DFT results

1. InCuSr2O3S (P4/nmm, no. 129): DFT-r2SCAN modulus of rigidity (G) 39.0 GPa, E 103 GPa, Poisson's ratio σ 0.32, ρ_calc 5.55 g/cm³, bulk modulus −V(∂P/∂V) 91.3 GPa, elastic anisotropy (universal index) 0.46
2. Pt3PdSe8 (R-3m, no. 166): r2SCAN+rVV10 modulus of rigidity (G) 20.5 GPa, E 52.7 GPa, Poisson's ratio σ 0.28, ρ_calc 8.12 g/cm³, bulk modulus −V(∂P/∂V) 29.0 GPa, elastic anisotropy (universal index) 5.5
3. Ti2HfScAs2 (I4mm, no. 107): DFT-r2SCAN modulus of rigidity (G) 79.3 GPa, E 198 GPa, Poisson's ratio σ 0.25, ρ_calc 7.41 g/cm³, bulk modulus −V(∂P/∂V) 131 GPa, elastic anisotropy (universal index) 0.64
4. IrRu2Ba3O9 (R-3m, no. 166): DFT-r2SCAN modulus of rigidity (G) 47.5 GPa, E 125 GPa, Poisson's ratio σ 0.32, ρ_calc 7.55 g/cm³, bulk modulus −V(∂P/∂V) 114 GPa, elastic anisotropy (universal index) 0.42